First-principles data

Q: What does PBEsol give for CrCo$_{8}$ [I4/mmm] (remark: doubtful)?
A: The formation energy is 0.0 eV per atom.

Q: What does r²SCAN give for TlICl$_{6}$ [R-3m]?
A: The formation energy is -0.4 eV per atom.

Task: estimate the HSE06 result for HfAuB$_{4}$ [P6/mmm].
Answer: formation energy -0.1 eV per atom

Task: estimate the r²SCAN result for Ti$_{2}$Co$_{3}$Al [R-3m].
Answer: formation energy -0.3 eV per atom

Task: estimate the rev-vdW-DF2 result for Sn2Si5C4Ge3 [R3m].
Answer: formation energy 0.4 eV per atom

Task: estimate the PET-MAD-S 1.6 (machine-learned potential) result for Pd$_{5}$Cu$_{3}$ [I4mm].
Answer: formation energy -0.1 eV per atom

Task: estimate the PBEsol result for Ni$_{2}$Cu$_{3}$Pt$_{3}$Al$_{2}$ [Pm].
Answer: formation energy -0.2 eV per atom

Task: estimate the SevenNet-0 (machine-learned potential) result for Ca$_{3}$Ta$_{2}$O$_{3}$S$_{4}$ [P6$_{3}$].
Answer: formation energy -2.1 eV per atom

Task: estimate the PBEsol result for Na2SnTe3 [Cmc21].
Answer: formation energy -0.5 eV per atom

Q: What does RPA@r²SCAN give for GeSe (germanium selenide) [Pmma]?
A: The formation energy is -0.2 eV per atom.
In the lab, GeSe (Pnma) shows a formation enthalpy of -0.26066 eV/atom (298.15 K).

Task: estimate the LDA result for Mn$_{2}$FeAl$_{3}$ [P4/mmm] (remark: doubtful: it includes the strain energy of another functional's geometry).
Answer: formation energy -0.3 eV per atom

Task: estimate the PBEsol result for Hf2ReCo3 [P63/mmc].
Answer: formation energy -0.4 eV per atom

Task: estimate the LDA result for Sc$_{2}$FeAl$_{4}$Sn$_{2}$ [I4/mmm].
Answer: formation energy -0.5 eV per atom

Q: What does LDA give for Tl3VO4 [Imm2] (remark: doubtful: it includes the strain energy of another functional's geometry)?
A: The formation energy is -1.7 eV per atom.

Task: estimate the MS0 result for AgZn$_{2}$GaO$_{4}$ [I-42m] (remark: doubtful: it includes the strain energy of another functional's geometry).
Answer: formation energy -1.3 eV per atom

Task: estimate the PBEsol result for Au$_{4}$Ge [P4/nbm].
Answer: formation energy 0.1 eV per atom

Q: What does HSE06 give for LuNiGa$_{5}$ [P4/mmm]?
A: The formation energy is -0.5 eV per atom.

Q: What does PBEsol give for Ti2W2C3 [R-3m]?
A: The formation energy is -0.4 eV per atom.

Task: estimate the rVV10 result for MgCo$_{4}$In$_{3}$ [P4/mmm].
Answer: formation energy 0.1 eV per atom

Task: estimate the PET-OMat-S (machine-learned potential) result for V4CrFe3 [P4/mmm].
Answer: formation energy -0.1 eV per atom

Q: What does HSE06 give for BaTaNO$_{2}$ [Imma]?
A: The formation energy is -2.5 eV per atom.

Q: What does PBEsol give for Ti$_{4}$PbC$_{3}$ [P6$_{3}$/mmc]?
A: The formation energy is -0.8 eV per atom.

Task: estimate the MS2 result for Ag6SbPTe6 [R3m] (remark: doubtful: it includes the strain energy of another functional's geometry).
Answer: formation energy 0.0 eV per atom

Task: estimate the vdW-DF-cx result for InGa$_{3}$BBi$_{5}$ [R3m] (remark: doubtful: it includes the strain energy of another functional's geometry).
Answer: formation energy 0.3 eV per atom